formula & system & theory & remark & quadrupole coupling C_Q of ¹⁷O [MHz] \\
\hline
amorphous phase of InGaZnO$_4$ (270 K/ps quench) & O atom (bonded to 1 In, 1 Ga and 1 Zn; 3.92 Å from the defect) at an O vacancy holding one H (charge -1; as H on metal; the missing O was bonded to 2 In and 1 Ga; nearest metals Zn at 1.7 Å, In at 2.0 Å, In at 2.5 Å, Zn at 3.0 Å and Ga at 3.5 Å) & LAK on r2SCAN geometries & such values missed their lab check; a learned potential made the glass; it may ionize in a larger cell; metals trap two of the electrons, and in HSE06 such forms are almost never as stable as charge +1 & 3.92 \\